{"compound": "gaseous MnH2", "system": "name: manganese dihydride", "method": "binary-encounter-Bethe (BEB) theory on G0W0 levels//ωB97X-D3(BJ)", "remark": "not checked against measurements", "total electron-impact ionization cross section Q_ion(10 eV) [Å²]": 0.0371, "total electron-impact ionization cross section Q_ion(12 eV) [Å²]": 0.501, "total electron-impact ionization cross section Q_ion(15 eV) [Å²]": 1.38, "total electron-impact ionization cross section Q_ion(20 eV) [Å²]": 2.62, "total electron-impact ionization cross section Q_ion(30 eV) [Å²]": 3.99, "total electron-impact ionization cross section Q_ion(50 eV) [Å²]": 4.83}
{"compound": "HBr adsorbed on the Al-terminated Al3Ti(110) surface pre-covered by 8.6 Br nm⁻²", "system": "surface cell area 1.4 nm²", "method": "RPBE//rev-vdW-DF2", "remark": "the same calculation in rev-vdW-DF2 missed its lab check on clean surfaces; the surface itself rearranges; the layer rearranges into a lower form than its reference; the layer has a lower arrangement that the search missed; may include a further rebuilding of the surface", "adsorption energy (negative values indicate binding) [eV]": 0.04, "adsorption energy difference from the bare surface (positive if weaker) [eV]": 0.06}